First-principles data

Task: estimate the r2SCAN result for a Ca3Ga2Ge4O14(20-1) slab in C2 (terminated by O over Ge, from the bulk band edges).
Answer: ionization potential 7.47 eV

Task: estimate the r2SCAN with HSE06 band edges result for Ni on V's site in LaV2O6(IO3) in Pbcm (site 4c at 0.47 0.25 0).
Answer: emission width at 300 K (electron capture at charge -1) 0.53 eV

Task: estimate the r2SCAN+rVV10 with HSE06 band edges result for As on Te's site in LaGaTe2 in P21/m (site 2e at 0.72 0.25 0.93, in the growth that favours it most) (remark: further charges may be stable).
Answer: formation energy with Fermi level at valence band top (charge +1) 1.10 eV, formation energy with Fermi level at valence band top (charge 0) 1.25 eV and formation energy with Fermi level at valence band top (charge -1) 1.37 eV

Q: What does r2SCAN give for the (011) surface of YNiC2 in Amm2 (ending in Ni over C)?
A: The work function is 3.76 eV.

Task: estimate the r2SCAN with HSE06 band edges result for the Sc_Si defect in thortveitite-type Sc2Si2O7 (in the growth regime where the defect forms most readily).
Answer: formation energy with Fermi level at valence band top (charge +1) 3.40 eV, formation energy with Fermi level at valence band top (charge 0) 3.58 eV and formation energy with Fermi level at valence band top (charge -1) 4.85 eV

Q: What does r2SCAN give for an Y4PtS2(001) slab in Cmcm (terminated by half a layer of Y over S, Y and S and, on the other side, terminated by half a layer of Y over YPt)?
A: The mean surface energy is 1.20 J/m² and the mean tensile surface stress averaged over directions is -0.1 N/m.

Q: What does CCSD(T) embedded in RPA+ give for O-vacancy-assisted migration of O-site Cl in rock salt MgO (q = +3) (remark: this method missed its lab check)?
A: The migration barrier (in all three dimensions) is 2.15 eV.

Task: estimate the HSE06 result for W vacancy in Fr2ZrW3O12 in C2 (site 2b at 0 0.48 0.5) (remark: further charges may be stable).
Answer: transition level above valence band (-1/-4) 2.52 eV, transition level below conduction band (-1/-4) 1.87 eV, transition level above valence band (-4/-6) 2.74 eV and transition level below conduction band (-4/-6) 1.64 eV

Q: What does HSE06 give for the Zn_In–Zn_In pair in zinc blende InP (remark: shallow levels aren't counted)?
A: The lowest stable charge is -2 e.

Task: estimate the r2SCAN+rVV10 result for an InTe2Se(001) slab in P2_1/m (terminated by Te over Te and In).
Answer: outer atoms move out from slab middle (Te) 0.00 Å

Task: estimate the HSE06 result for the (001) surface of Sr4Hf3O10 in I4/mmm (ending in O over Sr, from the bulk band edges).
Answer: electron affinity 0.12 eV

Task: estimate the r2SCAN+rVV10 with HSE06 band edges result for the N_O defect in beta-V2O5 in P2_1/m (Wyckoff 2e, x = 0.44, y = 0.25, z = 0.32) (remark: further charges may be stable).
Answer: unpaired electrons (charge +3) 0.00, unpaired electrons (charge +2) 1 and unpaired electrons (charge -1) 0.00

Q: What does HSE06 give for a CuInSeS(11-1) slab in Cc (terminated by Se over In, from the bulk band edges)?
A: The electron affinity is 4.67 eV.

Q: What does r2SCAN give for a C14 TiZn2(10-11) slab (terminated by half a layer of Zn over 2 Zn)?
A: The outer atoms move out from slab middle (Zn) is -0.20 Å.

Q: What does r2SCAN give for a Cu3Au-type TiPt3(111) slab (terminated by TiPt3 over TiPt3)?
A: The outer atoms move out from slab middle (Ti) is -0.13 Å and the outer atoms move out from slab middle (Pt) is 0.01 Å.

Q: What does r2SCAN with HSE06 band edges give for the F_O defect in Al4SnO7 in Pmn2_1 (site multiplicity 4, Wyckoff letter b, coordinates 0.15, 0.2, 0.66)?
A: The unpaired electrons (charge +1) is 0.00, the unpaired electrons (charge 0) is 1 and the unpaired electrons (charge -1) is 0.00.

Q: What does r2SCAN give for FeTa3S6 in P6322?
A: The net moment is 0.00 μB per atom.

Task: estimate the HSE06 result for the Mg_In defect in In2TiO5 in Pnma (on the 4c site with fractional coordinates (0.17, 0.25, 0.74)) (remark: further charges may be stable).
Answer: transition level above valence band (+2/-1) 1.04 eV and transition level below conduction band (+2/-1) 2.65 eV

Task: estimate the r2SCAN+U result for the (111) surface of K2NaMnO4 in Fddd (ending in O over K and MnO).
Answer: outer atoms move out from slab middle (O) -0.19 Å

Q: What does r2SCAN give for the (001) surface of Ni4FeS4 in I-42m (ending in 0.5 Ni (out of 2 Ni) over 2 S)?
A: The work function is 4.61 eV.

Q: What does r2SCAN with HSE06 band edges give for the F_O defect in InSiO3 in P-31m (in the growth regime where the defect forms most readily)?
A: The formation energy with Fermi level in mid gap is 0.20 eV.

Task: estimate the r2SCAN with HSE06 band edges result for Li on Hg's site in Cu2HgGeSe2S2 in C2 (in the growth that favours it most).
Answer: formation energy with Fermi level at valence band top (charge 0) 0.53 eV and formation energy with Fermi level at valence band top (charge -1) 0.55 eV

Task: estimate the r2SCAN result for the N_i–C_Si pair in 4H-SiC (remark: C_Si–N_i(+2) can rearrange into a lower defect; the host may rearrange around C_Si–N_i(+2); C_Si–N_i(+1) can rearrange into a lower defect; the host may rearrange around C_Si–N_i(+1); C_Si–N_i can rearrange into a lower defect).
Answer: transition level above valence band (+2/+1) 0.58 eV

Q: What does r2SCAN give for a Ba5Sn3(112) slab in I4/mcm (terminated by half a layer of Ba over Ba)?
A: The surface energy is 0.45 J/m².